tetragonal WTi₂P₂ (space group P4/mbm, No. 127) by r²SCAN → width of hyperbolic range 0.00 eV, mean interband ε2 from 800 to 2500 nm 48
orthorhombic Ti₄LaN₆ (space group Cmcm, No. 63) by r²SCAN → resistivity times mean free path along worst axis 76.7 ×10⁻¹⁶ Ω m²
orthorhombic PdCu₂Ge (space group Fmmm, No. 69) by r²SCAN → states at the Fermi level 0.34 per eV per atom
triclinic Zr₇O₈N₄ (space group P-1, No. 2) by r²SCAN → mean Bader basin volume (Zr) 10.5 Å³, mean Bader basin volume (O) 12.9 Å³, mean Bader basin volume (N) 14.4 Å³
Ta2Ni3S8 (space group Pbam) by HSE06 → calculated band gap 1.09 eV
orthorhombic Ga₂Mg₅Sr (space group Immm, No. 71) by r²SCAN → shear modulus 26.3 GPa, Young's modulus 65.0 GPa, Poisson ratio 0.24, density 3.01 g/cm³, hydrostatic bulk modulus 41.0 GPa, universal anisotropy index 1.4
hexagonal Rh₆MgAs₄ (space group P-6m2, No. 187) by r²SCAN → shear modulus 56.7 GPa, Young's modulus 155 GPa, Poisson ratio 0.37, density 9.37 g/cm³, hydrostatic bulk modulus 190 GPa, universal anisotropy index 0.16
monoclinic VSrN₂ (space group P2₁/c, No. 14) by HSE06 → calculated least direct gap 1.48 eV, calculated band gap with spin-orbit coupling 1.46 eV
orthorhombic Co₂YNaF₈ (space group Cmmm, No. 65) by r2SCAN+U → energy above hull 77 meV/atom, density 3.94 g/cm³
tetragonal ZnRh₅Sc₂Ge₂ (space group P4/mbm, No. 127) by r²SCAN → absorption of a small sphere in water (400 to 700 nm) 16 μm²/μm³, absorption of a small sphere in water (700 to 1350 nm) 4.0 μm²/μm³
tetragonal Ru₂HoGe₂ (space group I4/mmm, No. 139) by r²SCAN → shear modulus 65.3 GPa, Young's modulus 171 GPa, Poisson ratio 0.31, density 9.74 g/cm³, hydrostatic bulk modulus 151 GPa, universal anisotropy index 0.18
orthorhombic PtNa₃Sb₂ (space group Immm, No. 71) by r2SCAN+rVV10 → states at the Fermi level 0.26 per eV per atom